Simulation summary

When FLi [Fm-3m] (shear plane (110), shear direction [1-10], remaining stresses zero) is calculated with DFT-r2SCAN (remark: past the first instability in r2SCAN), the distance between the Li-F neighbours that the load stretches most (at 14% shear strain) is 2.173 Å, the distance between the Li-F neighbours that the load stretches most (at 17.5% shear strain) is 2.227 Å, the distance between the Li-F neighbours that the load stretches most (at 21% shear strain) is 2.286 Å, the distance between the Li-F neighbours that the load stretches most (at 24.5% shear strain) is 2.346 Å, the distance between the Li-F neighbours that the load stretches most (at 28% shear strain) is 2.407 Å and the distance between the Li-F neighbours that the load stretches most (at 31.5% shear strain) is 2.470 Å.
When a Ga atom (bonded to 5 O at 1.83 to 2.23 Å) in amorphous ternary oxide containing indium and gallium in a mole ratio of 2 to 1 (quenched, defect-free, sample ID 8) is calculated with r²SCAN with semicore states (remark: such values missed their lab check; a learned potential made the glass), the quadrupole coupling C_Q of ⁷¹Ga is 22.5 MHz.
We ran ωB97M-V/SMD//B3LYP-D4 on the hafnium silicate model compound Si(OH)3-OHf(OH)3 undergoing Si–O cleavage by H3PO4 in aqueous medium (explicit solvation by 3 further H2O, 1 mol dm⁻³ etchant, by an associative mechanism) (remark: this method missed its lab check; in ωB97M-V/SMD it lies below a neighboring minimum, so is no barrier from that side; includes the metal's uptake of water; the metal may hold too few waters; forms with a further bridge, which can be much lower, were left out) and found that its Gibbs energy of the third transition state relative to the separated reactants (H transfer, 25 °C) is -11.1 kJ/mol.
We ran RPBE//r²SCAN+rVV10 on the etch step (*O)SiF3 + HF(g) + MeOH(g) → *OH + CH3OH(g) + SiF4(g) (HF breaking the last Si-O back bond, with MeOH as the proton's relay; once the site has reacted with 2 HF) on hydroxylated (101) face of α-cristobalite (SiO2) bearing 4.9 Q³ silanols per nm² (periodic slab with a lateral area of 1.63 nm²) (remark: r2SCAN+rVV10 missed its lab check on barriers; the saddle may be that of another motion) and found that its activation barrier (from the adsorbed state) is 1.11 eV, its transition-state energy (relative to the separated reactants) is 0.79 eV, its reverse barrier (from the adsorbed products) is 1.35 eV and its overall barrier (largest rise from any state to a later one, desorption included) is 1.11 eV.
We ran HSE06 ΔSCF on r²SCAN geometries on a complex of a Be dopant on an Al site and a Te dopant on an As site in zinc blende AlAs [F-43m] (charge 0, atom: Te with 1 Be at 2.54 Å and 3 Al at 2.67 Å, part of the defect) (remark: such values missed their lab check, which had only other elements; one k-point can split like atoms by about 0.3 eV) and found that its core-level Te 3d binding-energy shift (relative to Te on As's site at charge +1) is -0.50 eV.
We ran r²SCAN+rVV10 on the band of the antisymmetric deformation of CH3 bonded to Si (6 modes per cell) at the reacting site after the step S-H* + SiMe3(NMe2) → S-SiMe3* + HNMe2 on zinc-blende ZnS(110) with 1 ML of H2S (one per surface Zn), one-third dissociated into SH and H (lateral cell size 1.2 nm²) (remark: the product may have lower forms) and found that its harmonic wavenumber (intensity-weighted mean) is 1434 cm-1 and its harmonic wavenumber with D in place of H is 1036 cm-1.
We ran DFT-HSE06 on a complex of a C dopant on an O site and a Sr dopant on a Hf site in monoclinic HfO2 [P2_1/c] (charge -1, spin 1/2, on the O site with 3 Hf at a mean 2.08 Å, about C1 symmetry, nucleus: O with 3 Hf at 2.06 to 2.09 Å, 2.75 Å from the atom with the most spin) and found that its principal ¹⁷O hyperfine value (smallest in size) is -9.42 MHz, its principal ¹⁷O hyperfine value (middle in size) is -9.51 MHz, its principal ¹⁷O hyperfine value (largest in size) is -23.7 MHz and its core-polarization part of the isotropic ¹⁷O hyperfine coupling is 3.68 MHz.
We ran r²SCAN+rVV10 on rev-vdW-DF2 geometries on an ordered monolayer of the thiol C11H22S (R-SH → RS* + ½ H2, R = undec-10-enyl) on adsorbate-free Au(111) surface (areal density 4.58 nm⁻², 1-molecule supercell) (remark: this kind of calculation missed its lab check; without the metal adatoms that real thiolates bind; such changes were mostly too negative; without the herringbone reconstruction) and found that its change in work function on coating is -1.13 eV.
When interstitial H near the interface of Al2O3 on In-terminated InAs(001) (2.0 Å into the InAs from interface 2, the lower cation-terminated (001) face of InAs against Al2O3, bonded to 1 As at charge +1, bonded to 1 In at charge -1) is calculated with DFT-HSE06 (remark: one site in one model), the net spin moment (charge state -1) is 0.00 μB, the length of the H atom's shortest bond, to In (charge state -1) is 1.727 Å and the intrinsic atomic orbital (IAO) charge of the H atom (charge state -1) is -0.14 e.
When the ligand transfer F* + Al(C2H5)3 → C2H5* + AlF(C2H5)2, which hands C2H5 to a top Al atom (originally bonded to 2 O and 2 F) on non-crystalline Al2O3 with 7.2 F atoms per square nanometre (lateral cell area of 1.11 nm²) is calculated with ωB97M-V//r²SCAN+rVV10 (remark: not checked against measurements; one patch of a glass that a learned potential made; the surface is metastable, as it has a lower form), the energy of the most strongly bound state found (relative to the separated reactants) is -2.15 eV and the reaction energy (from the most strongly bound state found to the separated products) is 1.82 eV.
We ran DFT-r2SCAN on the Mn-F pair (Mn on Co's site and F off-centre on a vacant Co site) in Co [Fm-3m] (108-site supercell, 3.76 Å apart, on lattice sites 4.30 Å apart, sharing 2 host neighbours, F beside 4 Co) and found that its magnetic moment of Mn is 3.47 μB and its magnetic moment of F is 0.09 μB.
We ran DD-PBE0 on an O vacancy in amorphous In-Ga-Zn oxide (In:Ga:Zn = 2:3:1) (mean over sites) (remark: a learned potential made the glass; not checked against measurements; some of its traps are shallow in r2SCAN, and may ionise in a larger cell) and found that its transition level below conduction band (+2/0) is 0.33 eV.
When a surface Mo atom (bonded to O and 10 Mo, and to F and Cl of the adsorbate; 1.1 Å below the adsorbate-free surface's top heavy atom; one of 2 alike) beside reacted ClF3 (split into Cl (on Mo) and 3 × F (on Mo)) on (110) surface of molybdenum with a 2×1 superstructure of oxygen in threefold hollows at half-monolayer coverage (adsorbed at an areal density of 0.89/nm²) is calculated with r²SCAN+rVV10 (remark: other products may be lower), the bond length Mo-O is 2.02 Å, the shortest bond length Mo-Mo is 2.67 Å, the longest bond length Mo-Mo is 3.22 Å, the bond length Mo-F (to the adsorbate) is 2.23 Å and the bond length Mo-Cl (to the adsorbate) is 2.52 Å.
We ran HISS on interstitial O near the interface of amorphous HfO2 on amorphous InGaZn4O7 (0.1 Å into the amorphous InGaZn4O7 from interface 2, bonded to 2 O at charge +2, bonded to 1 Ga + 1 Hf + 1 Zn at charge -2) (remark: one site in one model; not converged with the cell's size; the same calculation in HSE06 missed its lab check) and found that its effective correlation energy U (charge -1) is -1.30 eV.
When a Zn atom (bonded to 4 O at 1.93 to 1.98 Å) in amorphous In-Ga-Zn oxide (In:Ga:Zn = 1:1:4) (defect-free, quenched sample 6) is calculated with LAK on r²SCAN geometries (remark: such values missed their lab check; a learned potential made the glass), the quadrupole coupling C_Q of ⁶⁷Zn is 11.8 MHz.
When Ca/W co-doped orthorhombic Pbcn HfO2 with 6.25% Ca and 6.25% W on the cation sites (fully relaxed, single Hf28Ca2W2O64 SQS) is calculated with DFT-r2SCAN (remark: not checked against measurements), the energy relative to the polar Pca21 phase is 4.3 meV per formula unit.
We ran r²SCAN+rVV10 on a 3-atom Bi cluster on Ag(111) (lowest form found, unreacted with the surface) (remark: this method missed its lab check) and found that its binding energy per atom against isolated adatoms (positive if bound) is 0.43 eV, its energy to detach one atom as an isolated adatom is 0.86 eV and its binding energy per atom against free atoms (positive if bound) is 2.87 eV.
When an O atom (neighbours Ga at 1.87 Å (which has 4 O), Zn at 1.90 Å (3 O), In at 2.25 Å (6 O); 3.27 Å from the defect) at an O vacancy holding one H (charge 0; as H on metal; the missing O was bonded to 1 In, 1 Ga and 2 Zn; nearest metals In at 1.6 Å, Zn at 2.3 Å, Zn at 2.4 Å, Ga at 2.4 Å and Ga at 3.5 Å) in amorphous multicomponent oxide with In, Ga and Zn cations in a mole ratio of 1:1:2 is calculated with LAK on r²SCAN geometries (remark: a learned potential made the glass; this form is never the stable one in HSE06), the net s spin on the atom (in its PAW sphere) is 0.004 electrons and the net p spin on the atom (in its PAW sphere) is 0.061 electrons.
We ran r²SCAN+rVV10//rev-vdW-DF2 on acac adsorbed on Al-terminated RuAl(100) precovered with 7.4 Al per nm² (1.61 nm² cell, acac: acetylacetonate) (remark: the same calculation in rev-vdW-DF2 missed its lab check on clean surfaces; the clean surface's cell may differ in width) and found that its change in adsorption energy from the clean surface (positive if weaker) is -0.80 eV.
When the band of the symmetric Mo-O stretch of O bonded to Mo and two Ti (mixed with the Mo-O stretch of O bonded to Mo and Ti; one mode per cell) at the reacting site after the step MoO2Cl2 → MoO2Cl* + Cl* on bare rutile TiO2(110) (1.1 nm² cell) is calculated with r²SCAN+rVV10 (remark: the product may have lower forms), the mean length of the stretching bonds is 1.909 Å and the Cartesian force constant between the bond's two atoms (along the bond) is 12.0 eV/Å².
We ran DFT-HSE06 on a Ga dangling bond (backed by three N) with added OH near the interface of HfO2 on GaN(0001) (0.7 Å into the GaN from its (0001) gallium-face interface with HfO2 (interface 1)) (remark: one site in one model; the site was built around H, so may be tight; a lower structure may be missing; the passivant also bonds to other atoms; its depth differs with its charge; not checked against measurements) and found that its passivation reaction energy (negative if exothermic) exchanging atoms with O2 molecules and H2 molecules (Fermi level at mid-gap of GaN) is -3.13 eV and its passivation reaction energy (negative if exothermic) from H2O, releasing 1/2 H2 (Fermi level at mid-gap of GaN) is -0.52 eV.
When a Zn atom (neighbours O at 1.85, 1.93 and 2.02 Å; H at 1.86 Å; nearest metal Zn at 2.84 Å; 1.86 Å from the defect) at an O vacancy holding one H (charge +1; as H on metal; the missing O was bonded to 1 In and 3 Zn; nearest metals In at 1.8 Å, Zn at 2.1 Å, Zn at 2.3 Å, Zn at 3.1 Å and Zn at 3.3 Å) in amorphous In-Zn oxide (In:Zn = 1:1) is calculated with HSE06 on r²SCAN geometries (remark: such values missed their lab check; a learned potential made the glass; includes a lasting rearrangement of the glass), the quadrupole coupling C_Q of ⁶⁷Zn is -32.6 MHz and the field-gradient asymmetry η is 0.63.
When gaseous W(CO)4(py) (name: tetracarbonyl(pyridine)tungsten) is calculated with ωB97M-V without VV10//ωB97X-D3(BJ), the dipole moment is 10.69 D.
We ran r²SCAN on HSE06 geometries on a complex of a S dopant on a N site and a Sc dopant on an Al site in w-AlN (charge 0, spin 1/2, about Cs symmetry, nucleus: N with 4 Al at 1.87 to 1.91 Å, 5.34 Å from the atom with the most spin) and found that its quadrupole coupling eQVzz/h of ¹⁴N is 0.36 MHz and its net spin on the atom (in its Voronoi cell) is 0.006 electrons.
We ran transition-state theory on r²SCAN+rVV10 on an isolated Ag adatom at the A step of stepped Cu(111) (square microfacet) (remark: this method missed its lab check on barriers; the prefactor is assumed, and may be tenfold off) and found that its rate per path of descending the step by exchange (25 °C) is 1100 s⁻¹, its rate per path of descending the step by exchange (100 °C) is 74000 s⁻¹, its rate per path of descending the step by exchange (250 °C) is 8.6e+06 s⁻¹ and its rate per path of descending the step by exchange (400 °C) is 1.2e+08 s⁻¹.
When the band of the rock of CH3 bonded to Ge (2 modes per cell) at the reacting site after the step SiH3CH3(g) → SiH3* + CH3* (at neighbouring atoms of two dimers in one row (bare Ge and bare Ge)) on (001) face of silicon (2×1 structure, rest of the surface covered with H) (lateral cell size 2.4 nm²) is calculated with r²SCAN+rVV10 (remark: not checked against measurements; the product may have lower forms), the infrared intensity (per cell, field normal to the surface) is 0.5 km/mol.
When c-[C(C)CHCHCHCH]* → CHCHCHCHCC* on Rh(100) is calculated with RPBE//rev-vdW-DF2, the activation barrier from the adsorbed reactant is 0.82 eV.
We ran DFT-r2SCAN on a Zn atom (neighbours O at 1.93, 1.94, 2.09 and 2.19 Å; nearest metal Zn at 2.80 Å; 3.3 Å from the defect) at an O vacancy (charge +2; the missing O was bonded to 4 Zn; nearest metals Zn at 2.0 Å, Zn at 2.2 Å, Zn at 2.6 Å, Zn at 2.9 Å and Zn at 3.3 Å) in amorphous ternary oxide containing gallium and zinc in a mole ratio of 1 to 5 (remark: not checked against measurements; a learned potential made the glass; without the cell's charged background, about 0.2 eV higher per unit of positive charge; with the core hole its sign may differ) and found that its initial-state Zn 1s binding-energy shift (relative to its element's mean in the defect-free film) is 0.68 eV and its initial-state Zn 1s binding-energy shift (relative to the same atom without the defect) is 0.99 eV.
We ran DFT-HSE06 on a Li dopant on an Al site in YAG (Al5O12Y3) (at the 24d position, 4 × O at ⟨d⟩ = 1.77 Å, all Δμ = 0 relative to the elements) (remark: not checked against measurements) and found that its formation energy with Fermi level in mid gap is 4.62 eV, its most stable charge with Fermi level in mid gap is -2 e, its formation energy with Fermi level at valence band top (charge +3) is 4.72 eV, its formation energy with Fermi level at valence band top (charge +1) is 6.04 eV and its formation energy with Fermi level at valence band top (charge -2) is 10.90 eV.
We ran r²SCAN+rVV10//rev-vdW-DF2 on CH3CHI adsorbed on F-precovered Ir(111) with 11.6 F atoms per nm² (simulation cell of 1.03 nm² in the surface plane) (remark: the same calculation in rev-vdW-DF2 missed its lab check on clean surfaces) and found that its formation energy (against CH4(g), HI(g) and H2(g)) is -1.06 eV.
When Ge-O bond breaking by HF(aq) plus H3O⁺(aq) in GeO modeled as a Ge(OH)-OGeOH cluster (associative mechanism, 3 additional explicit waters, preformed etchant complex at 1 mol/L) is calculated with B3LYP-D4/C-PCM (remark: this method missed its lab check), the Gibbs energy rise at 25 °C (between the two points that set ωB97M-V's barrier) is 26.5 kJ/mol.
We ran HSE06 ΔSCF on r²SCAN geometries on an O atom (of a hydroxyl; neighbours Zn at 2.02 Å (which has 4 O), Ga at 2.10 Å (5 O), Zn at 2.28 Å (3 O); H at 0.967 Å; 0.97 Å from the defect) at interstitial H (charge -1; as a hydroxyl; nearest metals Zn at 2.3 Å, Zn at 2.5 Å, Ga at 2.6 Å, Ga at 2.6 Å and Zn at 2.7 Å) in amorphous multicomponent oxide with In, Ga and Zn cations in a mole ratio of 1:3:6 (remark: a learned potential made the glass; it may ionize in a larger cell; metals trap two of the electrons, and in HSE06 such forms are almost never as stable as charge +1; without the cell's charged background, about 0.2 eV higher per unit of positive charge) and found that its core-level O 1s binding-energy shift (relative to its element's mean in the defect-free film) is 0.95 eV.